{"formula": "Sr2AuZnN", "sg": "P21/m", "xc": "r2SCAN", "λ at the reflectance dip [nm]": 410, "reflectance at the dip minimum [%]": 27}
{"formula": "MgPt", "sg": "Pm-3m", "xc": "r2SCAN", "λ at the reflectance dip [nm]": 570, "reflectance at the dip minimum [%]": 65}
{"formula": "ordered CaAg2In0.5Al1.5", "sg": "P-4m2", "xc": "r2SCAN", "λ at the reflectance dip [nm]": 400, "reflectance at the dip minimum [%]": 41}
{"formula": "AlRhSc2", "sg": "Fm-3m", "xc": "r2SCAN", "λ at the reflectance dip [nm]": 580, "reflectance at the dip minimum [%]": 28}